Calculations on La₃SbTe₂ (No. 71) with r2SCAN+rVV10 yield a Fermi-level density of states g(E_F) in the presence of SOC of 0.52 per eV per atom. Calculations on Sr2Au6Sn3 (P-62m) with r²SCAN yield a Fermi-level density of states g(E_F) in the presence of SOC of 0.42 per eV per atom. Calculations on gadolinium osmium aluminum germanide (Gd₃OsAl₃Ge₂) (No. 189) with r²SCAN yield a Fermi-level density of states g(E_F) in the presence of SOC of 0.22 per eV per atom. Calculations on silver gold fluoride (Ag₂Au₃F₆) (No. 167) with r²SCAN yield a Fermi-level density of states g(E_F) in the presence of SOC of 0.42 per eV per atom. With r²SCAN, we obtain for IrGa intermetallic (No. 12) a Fermi-level density of states g(E_F) in the presence of SOC of 0.23 per eV per atom. With r²SCAN, we obtain for calcium silver gold nitride (Ca₄AgAuN) (No. 63) a Fermi-level density of states g(E_F) in the presence of SOC of 0.31 per eV per atom. With r²SCAN, we obtain for tantalum zinc carbide (Ta₂ZnC) (No. 194) a Fermi-level density of states g(E_F) in the presence of SOC of 0.17 per eV per atom and an atomization energy per atom with SOC of 6.48 eV/atom. With r²SCAN, we obtain for Y₂Sn intermetallic (No. 62) a Fermi-level density of states g(E_F) in the presence of SOC of 0.48 per eV per atom. With r²SCAN, we obtain for platinum aluminum antimonide (Pt₈Al₂Sb) (No. 12) a Fermi-level density of states g(E_F) in the presence of SOC of 0.49 per eV per atom. Calculations on thallium gold sulfide (TlAuS) (No. 51) with r2SCAN+rVV10 yield a Fermi-level density of states g(E_F) in the presence of SOC of 0.01 per eV per atom. With r²SCAN, we obtain for Sc₂TaPt₉ intermetallic (No. 123) a Fermi-level density of states g(E_F) in the presence of SOC of 0.33 per eV per atom and an atomization energy per atom with SOC of 6.15 eV/atom. With r²SCAN, we obtain for Au (No. 166) a Fermi-level density of states g(E_F) in the presence of SOC of 0.28 per eV per atom.